NbS2TaTe2 [P-6m2, No. 187], bromine replacing tellurium, 25% Br doping by LDA (remark: doubtful) -> electronic DOS in a window of about ±0.4 eV centered on the Fermi energy 0.647 states/eV per atom
CHfN3Zr3 [R3m, No. 160] by PBEsol -> electronic DOS in a window of about ±0.4 eV centered on the Fermi energy 0.295 states/eV per atom
MoN2W [Cm, No. 8], neutral tungsten-on-molybdenum antisite defect (site 2 of 2), cell size N_atoms = 24 by PBEsol -> electronic DOS in a window of about ±0.4 eV centered on the Fermi energy 0.520 states/eV per atom
Ge2Pd3PtSi2 [Pm, No. 6], lead replacing germanium (site 1 of 2), 25% Pb doping by LAK -> electronic DOS in a window of about ±0.4 eV centered on the Fermi energy 0.296 states/eV per atom
IrCoAl2 [P4/mmm], Ga substituting for Al, 6.25% Ga by PBEsol -> electronic DOS in a window of about ±0.4 eV centered on the Fermi energy 0.328 states/eV per atom, spin polarisation near the Fermi level 10.34 %, net spin magnetic moment per cell 1.519 μB, highest spin magnetic moment among all atomic sites 0.242 μB
Li3Sb [Pm-3m, No. 221] by PBEsol -> electronic DOS in a window of about ±0.4 eV centered on the Fermi energy 0.409 states/eV per atom
NbS3SeW [P3m1, No. 156], bromine replacing sulfur (site 3 of 3), 16.7% Br doping by LDA -> electronic DOS in a window of about ±0.4 eV centered on the Fermi energy 0.522 states/eV per atom
AuCuIn2 [Cmmm, No. 65] by PBE -> electronic DOS in a window of about ±0.4 eV centered on the Fermi energy 0.382 states/eV per atom